Simulation summary

When a Sr(Ca)^{×} center in Sr2CaAu2 (P4/mbm) (40-atom supercell, referenced to the pure elements) is calculated with MACE-MPA-0 (machine-learned potential), the defect formation energy is 0.1 eV.

When ordered Sc2Te1.5Se1.5 (C2) is calculated with DFT (PBEsol) (remark: doubtful), the electron effective mass is 0.73 m0.

When the CsMo3S3(0001) surface (P6_3/m) (slab thickness = 11.0 Å) is calculated with r2SCAN+rVV10, the work function Φ is 4.3 eV.

When a Sn(Al) center in Sr3NiAl3Ge2 (P-62m) (doped with 16.7% tin) is calculated with v2-sregTM, the D(E) averaged from about 0.4 eV below to about 0.4 eV above E_F is 0.385 states/eV per atom.

When a V(Se)^{×} center in Rb2SeF4Br2 (I4/mmm) (supercell of 36 atoms) is calculated with PBE0, the calculated maximum gap around the Fermi energy is 2.981 eV and the calculated HOMO-LUMO gap is 2.981 eV.

We ran HSE12s on Ni6In2BiSb (P-6m2) and found that its D(E) averaged from about 0.4 eV below to about 0.4 eV above E_F is 0.384 states/eV per atom.

When a Hg(Al) center in In2GaAl2As5 (I-4m2) (sublattice concentration 1/6) is calculated with PET-OMat-S+D3(BJ) (machine-learned potential), the energy of substitution is 1.5 eV.

When the Mg6Ir2Ag(11-20) surface (P-3m1) (slab thickness = 4.5 Å) is calculated with DFT (PBEsol), the D(E) averaged from about 0.2 eV below to about 0.2 eV above E_F is 0.368 states/eV per atom.